First-principles data

cubic FeGaRhRu (F-43m) was studied in r2SCAN, where its Fe 3d orbital occupancy per atom equals 6.4, its normalized first moment of the occupied Fe 3d projected density of states about E_F equals -3.48 eV, its Ru 4d orbital occupancy per atom equals 7.5, its normalized first moment of the occupied Ru 4d projected density of states about E_F equals -2.19 eV, its Rh 4d orbital occupancy per atom equals 8.4 and its normalized first moment of the occupied Rh 4d projected density of states about E_F equals -2.76 eV.
monoclinic DyH6O6P3 (C2/m) was studied in r2SCAN+rVV10, where its O 2p orbital occupancy per atom equals 5.0 and its occupied O 2p band center relative to the valence band maximum equals -2.36 eV.
tetragonal CuGa2Pd4Sc (P4/mmm) was studied in r2SCAN, where its Sc 3d orbital occupancy per atom equals 1.7, its normalized first moment of the occupied Sc 3d projected density of states about E_F equals -3.22 eV, its Pd 4d orbital occupancy per atom equals 9.3, its normalized first moment of the occupied Pd 4d projected density of states about E_F equals -3.65 eV, its Cu 3d orbital occupancy per atom equals 9.8 and its normalized first moment of the occupied Cu 3d projected density of states about E_F equals -2.58 eV.
orthorhombic Cu4IrLa (Cmmm) was studied in r2SCAN, where its Cu 3d orbital occupancy per atom equals 9.7 and its normalized first moment of the occupied Cu 3d projected density of states about E_F equals -3.22 eV.
tetragonal In3Pd4Ti (P4/mmm) was studied in r2SCAN, where its In 5p orbital occupancy per atom equals 2.2 and its normalized first moment of the occupied In 5p projected density of states about E_F equals -3.55 eV.
Within r2SCAN+rVV10, monoclinic NpPaRb2Te4 (P2/m) is found to have a Rb 4p orbital occupancy per atom of 6.0, a normalized first moment of the occupied Rb 4p projected density of states about E_F of -12.67 eV, a Pa 6d orbital occupancy per atom of 2.4, a Pa 5f orbital occupancy per atom of 1.9, a normalized first moment of the occupied Pa 5f projected density of states about E_F of -0.75 eV and a Np 6d orbital occupancy per atom of 2.0.
Within r2SCAN+rVV10, orthorhombic C5H9N2O8Y (C222_1) is found to have a N 2p orbital occupancy per atom of 4.1, an occupied N 2p band center relative to the valence band maximum of -5.19 eV, a H 1s orbital occupancy per atom of 0.7, an occupied H 1s band center relative to the valence band maximum of -5.90 eV, an Y 4d orbital occupancy per atom of 1.1 and an occupied Y 4d band center relative to the valence band maximum of -3.81 eV.
Within r2SCAN, cubic Ru2ScSi (Fm-3m) is found to have a Sc 3d orbital occupancy per atom of 1.9, a normalized first moment of the occupied Sc 3d projected density of states about E_F of -2.30 eV, a Ru 4d orbital occupancy per atom of 7.5, a normalized first moment of the occupied Ru 4d projected density of states about E_F of -2.02 eV, a Si 3p orbital occupancy per atom of 2.7 and a normalized first moment of the occupied Si 3p projected density of states about E_F of -3.82 eV.
Within r2SCAN+rVV10, rhombohedral Pu3Rb4S8Sc (R-3m) is found to have a Rb 4p orbital occupancy per atom of 6.0, an occupied Rb 4p band center relative to the valence band maximum of -11.75 eV, a Sc 3d orbital occupancy per atom of 1.5, a Pu 6d orbital occupancy per atom of 2.0, a Pu 5f orbital occupancy per atom of 5.3 and an occupied Pu 5f band center relative to the valence band maximum of -0.78 eV.
tetragonal NaO3Ta was studied in r2SCAN, where its Ta 5d orbital occupancy per atom equals 2.3, its occupied Ta 5d band center relative to the valence band maximum equals -3.85 eV, its O 2p orbital occupancy per atom equals 5.0 and its occupied O 2p band center relative to the valence band maximum equals -2.38 eV.
Ba2InZrTe5 (Cmc21) was studied in r2SCAN+rVV10, where its Ba 5p orbital occupancy per atom equals 6.0, its normalized first moment of the occupied Ba 5p projected density of states about E_F equals -14.31 eV, its In 5s orbital occupancy per atom equals 1.2, its normalized first moment of the occupied In 5s projected density of states about E_F equals -7.24 eV, its In 5p orbital occupancy per atom equals 1.8 and its Zr 4d orbital occupancy per atom equals 2.8.
Within r2SCAN, trigonal CTi2 (P-3m1) is found to have a Ti 3d orbital occupancy per atom of 2.8, a normalized first moment of the occupied Ti 3d projected density of states about E_F of -1.97 eV, a C 2p orbital occupancy per atom of 3.4 and a normalized first moment of the occupied C 2p projected density of states about E_F of -3.45 eV.
Y2Pd2Sn (P4/mbm) was studied in r2SCAN, where its Y 4d orbital occupancy per atom equals 2.0, its normalized first moment of the occupied Y 4d projected density of states about E_F equals -2.57 eV, its Pd 4d orbital occupancy per atom equals 9.3, its normalized first moment of the occupied Pd 4d projected density of states about E_F equals -3.49 eV, its Sn 5s orbital occupancy per atom equals 1.4 and its normalized first moment of the occupied Sn 5s projected density of states about E_F equals -7.59 eV.
Within r2SCAN, tetragonal AlFe2GaPt2Ti2 (P-4m2) is found to have a Ti 3d orbital occupancy per atom of 2.9, a normalized first moment of the occupied Ti 3d projected density of states about E_F of -2.46 eV, a Fe 3d orbital occupancy per atom of 6.9, a normalized first moment of the occupied Fe 3d projected density of states about E_F of -1.71 eV, a Pt 5d orbital occupancy per atom of 8.9 and a normalized first moment of the occupied Pt 5d projected density of states about E_F of -4.58 eV.
orthorhombic Ag3Ca4In (Pmm2) was studied in r2SCAN, where its Ag 4d orbital occupancy per atom equals 9.9, its normalized first moment of the occupied Ag 4d projected density of states about E_F equals -5.06 eV, its In 5s orbital occupancy per atom equals 1.7, its normalized first moment of the occupied In 5s projected density of states about E_F equals -5.37 eV, its In 5p orbital occupancy per atom equals 3.2 and its normalized first moment of the occupied In 5p projected density of states about E_F equals -1.49 eV.
orthorhombic La2Pt8Sb (Amm2) was studied in r2SCAN, where its La 5d orbital occupancy per atom equals 2.0, its normalized first moment of the occupied La 5d projected density of states about E_F equals -3.26 eV, its La 4f orbital occupancy per atom equals 0.2, its normalized first moment of the occupied La 4f projected density of states about E_F equals -2.27 eV, its Pt 5d orbital occupancy per atom equals 9.0 and its normalized first moment of the occupied Pt 5d projected density of states about E_F equals -3.35 eV.
YAu7Ga5 (Imm2) was studied in r2SCAN, where its Ga 4p orbital occupancy per atom equals 2.4 and its normalized first moment of the occupied Ga 4p projected density of states about E_F equals -4.61 eV.
Within r2SCAN, Th(TeO3)2 (P21/c) is found to have a Th 6d orbital occupancy per atom of 1.3, an occupied Th 6d band center relative to the valence band maximum of -3.27 eV, a Th 5f orbital occupancy per atom of 0.6, an occupied Th 5f band center relative to the valence band maximum of -2.10 eV, a Te 5s orbital occupancy per atom of 1.4 and an occupied Te 5s band center relative to the valence band maximum of -7.74 eV.
Y4BiAs3 (P63/mmc) was studied in r2SCAN+rVV10, where its Y 4d orbital occupancy per atom equals 1.9, its Bi 6s orbital occupancy per atom equals 1.6, its normalized first moment of the occupied Bi 6s projected density of states about E_F equals -10.46 eV, its Bi 6p orbital occupancy per atom equals 3.8, its normalized first moment of the occupied Bi 6p projected density of states about E_F equals -1.91 eV and its As 4s orbital occupancy per atom equals 1.5.
α-O4TeV was studied in r2SCAN+U, where its V 3d orbital occupancy per atom equals 3.0, its occupied V 3d band center relative to the valence band maximum equals -3.62 eV, its Te 5s orbital occupancy per atom equals 1.4, its occupied Te 5s band center relative to the valence band maximum equals -9.01 eV, its Te 5p orbital occupancy per atom equals 1.8 and its occupied Te 5p band center relative to the valence band maximum equals -5.53 eV.
Within r2SCAN, tetragonal As2KRhRu (I-4m2) is found to have an As 4s orbital occupancy per atom of 1.7, a normalized first moment of the occupied As 4s projected density of states about E_F of -11.40 eV, an As 4p orbital occupancy per atom of 3.5 and a normalized first moment of the occupied As 4p projected density of states about E_F of -3.69 eV.
hexagonal Ag5Ca3F12 (P-62m) was studied in r2SCAN, where its Ag 4d orbital occupancy per atom equals 9.8, its normalized first moment of the occupied Ag 4d projected density of states about E_F equals -1.08 eV, its F 2p orbital occupancy per atom equals 5.7 and its normalized first moment of the occupied F 2p projected density of states about E_F equals -3.31 eV.
monoclinic La2Rh2Y3 (C2/m) was studied in r2SCAN, where its La 5d orbital occupancy per atom equals 2.3, its normalized first moment of the occupied La 5d projected density of states about E_F equals -1.62 eV, its La 4f orbital occupancy per atom equals 0.2, its normalized first moment of the occupied La 4f projected density of states about E_F equals -1.76 eV, its Y 4d orbital occupancy per atom equals 1.9 and its normalized first moment of the occupied Y 4d projected density of states about E_F equals -1.66 eV.
BaPt3In4 (P4/mmm) was studied in r2SCAN, where its Ba 5p orbital occupancy per atom equals 6.0, its normalized first moment of the occupied Ba 5p projected density of states about E_F equals -13.36 eV, its Pt 5d orbital occupancy per atom equals 9.1, its normalized first moment of the occupied Pt 5d projected density of states about E_F equals -3.16 eV, its In 5s orbital occupancy per atom equals 1.2 and its normalized first moment of the occupied In 5s projected density of states about E_F equals -5.77 eV.